La$_{2}$Pd$_{4}$Al$_{3}$Si (P$\bar{4}$m2), +1.6% biaxial strain parallel to (100) / DFT-HSE06 / strain energy per atom: 3.893 meV atom⁻¹ / average in-plane stress (σ$_{xx}$ + σ$_{yy}$)/2 (tensile > 0): 2.433 GPa
Sb$_{2}$STe$_{2}$ (P2/m), under uniaxial strain of -1% in the [010] direction / HLE17 / E$_{onset}$ (α = 10 μm⁻¹): 1.107 eV / reflectance at 589 nm: 60.69 % / index of refraction n for 589 nm light: 5.133 / extinction coefficient κ (λ = 589 nm): 3.824 / index of refraction n for 193 nm light: 1.153 / extinction coefficient κ (λ = 193 nm): 1.444
ScAg$_{2}$O$_{4}$ (I4$_{1}$/a) / MACE-MPA-0 (machine-learned potential) / stiffness matrix element C44: 39.63 GPa / Poisson's ratio ν$_{H}$ in the Hill approximation: 0.344 / speed of sound (longitudinal, polycrystalline): 5.654 km/s / speed of sound (shear waves, polycrystal): 2.756 km/s / Debye temperature Θ$_{D}$ from the average sound velocity: 405.1 K
Ru$_{5}$Rh$_{3}$ (Im$\bar{3}$m) / DFT-PBEsol / density of electronic states g(E) within roughly 0.2 eV on either side of the Fermi level: 1.895 states/eV per atom / spin polarisation near the Fermi level: -5.33 % / maximum local spin moment: 0.495 μ_B